Calculated properties

The reaction Ge-Ge + CH3OH → Ge-OCH3 + H-Ge of one molecule with one Ge-Ge bond in GeSe glass (at a 2.52 Å bond chosen for low transition-state and product energies, attacked Ge: 3 Se + 1 Ge, leaving Ge: 2 Se + 2 Ge at 96°, 102° and 140° to the bond) was studied in PBE0-D3(BJ) on r2SCAN+rVV10 geometries (remark: not checked against measurements; a learned potential made the glass), where its energy of the molecule beside the bond before it reacts (relative to the free gas and the empty glass) equals -0.07 eV.

The reaction Si-H + HCl → Si-Cl + H2 of one molecule with one Si-H bond in hydrogenated amorphous silicon carbonitride (SiCN:H) with 21% H (modelled as Si46N32C26H28) (at one 1.49 Å bond picked for a low transition state, with the attacked Si bonded to 1 H and 3 C, and the leaving H to 1 Si) was studied in r2SCAN+rVV10 (remark: not checked against measurements; the glass is a bond-switching model; this glass's gap and easiest reactions may be those of defects), where its energy of the molecule beside the bond before it reacts (relative to the free gas and the empty glass) equals -0.25 eV.

The reaction Si-O + NH3 → Si-NH2 + H-O of one molecule with one Si-O bond in amorphous SiO2 of low density (at one 1.63 Å bond picked as typical, with the attacked Si bonded to 4 O, and the leaving O to 2 Si at an angle of 136° to the bond) was studied in PBE0-D3(BJ) on r2SCAN+rVV10 geometries (remark: not checked against measurements; the glass is a bond-switching model), where its energy of the molecule beside the bond before it reacts (relative to the free gas and the empty glass) equals -0.05 eV.

The reaction S-S + H2O → S-OH + H-S of one molecule with one S-S bond in GeS<sub>2</sub> glass (at one 2.05 Å bond picked for a low product, with the attacked S bonded to 2 S, and the leaving S to 1 S and 1 Ge at an angle of 98° to the bond) was studied in r2SCAN+rVV10 (remark: not checked against measurements; a learned potential made the glass), where its energy of the molecule beside the bond before it reacts (relative to the free gas and the empty glass) equals -0.41 eV.